C$_{15}$H$_{13}$Br$_{4}$NO$_{4}$ (space group P$\bar{1}$)
functional: r²SCAN+rVV10
average volume per atom: 11.7 Å³ per atom

BaFe$_{2}$O$_{5}$Sm (space group P4/mmm)
functional: r²SCAN+U
mean Bader basin volume V$_{Bader}$ of Ba: 21.8 Å^3
mean Bader basin volume V$_{Bader}$ of Sm: 14.5 Å^3
mean Bader basin volume V$_{Bader}$ of Fe: 9.4 Å^3
mean Bader basin volume V$_{Bader}$ of O: 12.6 Å^3

F$_{5}$O$_{7}$V$_{6}$ (space group P1)
functional: r²SCAN+U
computed band gap E$_{g}$: 0.15 eV

AgScSn (space group P6$_{3}$mc)
functional: r²SCAN
interband contribution to ε$_{2}$ at 3 eV: 14
interband contribution to ε$_{2}$ at 5 eV: 7.1

orthorhombic B4CDy2 (space group Immm)
functional: r²SCAN
ratio of absorption cross-section to particle volume for a small sphere suspended in water at wavelengths of 400 to 700 nm: 21 μm²/μm³
ratio of absorption cross-section to particle volume for a small sphere suspended in water at wavelengths of 700 to 1350 nm: 7.4 μm²/μm³

AmBi$_{2}$IO$_{4}$ (space group P4/mmm)
functional: r²SCAN
nearest-neighbour bond length d(Bi–O): 2.25 Å
nearest-neighbour bond length d(Am–O): 2.46 Å
nearest-neighbour bond length d(Bi–I): 3.66 Å

Cu3HfTe4 (space group P-43m)
functional: r²SCAN+rVV10
density of states at the Fermi level: 0.68 per eV per atom

Ir$_{2}$Y$_{2}$Zn$_{3}$ (space group C2/m)
functional: r²SCAN
unscreened intraband plasma energy: 3.76 eV
smallest principal Drude plasma energy ħω_p: 3.44 eV
energy of the lowest-lying plasmon: 13.45 eV
plasmonic FOM (−Re ε/Im ε) at 633 nm: 0.36
α$_{s}$ (opaque sample): 40 %
visible light transmittance of a 10 nm film: 32 %

Ba$_{3}$Bi$_{5}$ (space group Fdd2)
functional: r²SCAN+rVV10
computed E$_{g}$^SOC: 0.00 eV

Al$_{5}$CuSc$_{6}$ (space group Cmmm)
functional: r²SCAN
occupation n_3d per Sc atom: 2.0
mean energy of the filled scandium 3d states measured from the Fermi level: -1.77 eV
occupation n_3d per Cu atom: 9.7
mean energy of the filled copper 3d states measured from the Fermi level: -3.02 eV
occupation n_3p per Al atom: 2.5
mean energy of the filled aluminum 3p states measured from the Fermi level: -2.52 eV

CuGa$_{2}$LaMg (space group I$\bar{4}$m2)
functional: r²SCAN
interband contribution to ε$_{2}$ at 3 eV: 13
interband contribution to ε$_{2}$ at 5 eV: 9.5

Co$_{2}$CuTa (space group P4/mmm)
functional: r²SCAN
reflectance at a wavelength of 450 nm: 62 %
reflectance at a wavelength of 550 nm: 62 %
reflectance at a wavelength of 633 nm: 61 %
reflectance at a wavelength of 650 nm: 63 %